Simulation summary

According to HISS, a near-interface oxygen interstitial in SiO2/4H-SiC(11-20) (1.7 Å into the 4H-SiC from interface 2, bonded to 3 Si at charge +2, bonded to 1 C + 1 Si at charge -2, Fermi level at the VBM of 4H-SiC, against O2 molecules) (remark: one site in one model; includes a wider rearrangement of the stack; not checked against measurements) has a ΔE_f, charge state -1 of 1.77 eV and a ΔE_f, charge state -2 of 5.28 eV.
According to r2SCAN+rVV10//rev-vdW-DF2, N adsorbed on the Mo(110) surface with 2.3 preadsorbed EtCp ligands per nm² (1.75 nm² cell) (remark: the same calculation in rev-vdW-DF2 missed its lab check on clean surfaces) has a formation energy relative to NH3(g) and H2(g) of -0.94 eV.
At the r2SCAN level, interstitial hydrogen near the interface of amorphous SiO2 on (010) β-Ga2O3 (0.6 Å into the amorphous SiO2 from interface 2, bonded to 1 O at charge +1, bonded to 1 Ga at charge -1, Fermi level at the VBM of β-Ga2O3, against H2 molecules) (remark: one site in one model; not checked against measurements) shows a ΔE_f, charge state +1 of -3.40 eV, a ΔE_f, charge state 0 of 1.58 eV and a ΔE_f, charge state -1 of 2.70 eV.
According to r2SCAN, interstitial hydrogen close to the interface of amorphous Al2O3 with the (001) face of In2O3 in the bixbyite structure (1.2 Å into the amorphous Al2O3 from interface 1, bonded to 1 O at charge +1, bonded to 2 In at charge -1, Fermi level at the VBM of bixbyite In2O3, against H2 molecules) (remark: one site in one model; not checked against measurements) has a ΔE_f, charge state +1 of -2.61 eV and a ΔE_f, charge state 0 of 2.25 eV.
At the HSE06 (relaxed in HSE06) level, interstitial Cl in amorphous Ga-Zn oxide (Ga:Zn = 1:1) (at a site where it rests at charge -1 as a chloride ion, with Cl bonded to Zn at 2.39 Å, Zn at 2.41 Å, Fermi level at the conduction band minimum, against ½Cl2) (remark: a learned potential made the glass; not checked against measurements; one site in one model) shows a ΔE_f (charge -1) of -1.71 eV.
At the r2SCAN level, interstitial O2 in amorphous In-Ga-O (In:Ga = 3:1) (at a site beside a void where it rests at charge 0 as a triplet O2 molecule, with O bonded to In at 2.36 Å, and O bonded to In at 2.50 Å, Fermi level at the conduction band minimum, against O2 gas) (remark: a learned potential made the glass; not checked against measurements, and a related check on crystals missed; without dispersion; one site in one model; includes a lasting rearrangement of the glass) shows a ΔE_f (charge -1) of 0.23 eV and a ΔE_f (charge -2) of 0.00 eV.
According to optB88-vdW//rev-vdW-DF2, HfNF2 adsorbed on Hf/N-terminated HfN(100) (remark: the same calculation in rev-vdW-DF2 missed its lab check) has a formation energy w.r.t. Hf(s) + HF(g) + NH3(g) + H2(g) of -5.70 eV.
According to HSE06, interstitial H near the interface of HfSiO4 on Si(001) (6.8 Å into the amorphous HfSiO4 from interface 1, the upper (001) face of Si against HfSiO4, bonded to 1 O at charge +1, bonded to 1 Hf at charge -1, Fermi level at the VBM of Si, against H2 molecules) (remark: one site in one model; not checked against measurements) has a ΔE_f, charge state +1 of -0.28 eV and a ΔE_f, charge state -1 of 1.57 eV.